Simulation summary

LiAgI₂ in P3m1, no. 156 by r2SCAN -> G 5 GPa, Young's modulus of elasticity 14 GPa
Ti₃NbAl₂ (101̄3) surface in P3̄m1, no. 164 by PBEsol -> γ_surf 2.24 J/m2
PrPd₂Si (2 0 1) surface in Pnma, no. 62 by r2SCAN -> γ_surf 1.23 J/m2
ordered Mg₀.₅Zn₀.₅O in P3m1, no. 156 by AFQMC on cohesion (against r2SCAN) -> auxiliary-field quantum Monte Carlo correction to the cohesive energy -0.02 eV atom⁻¹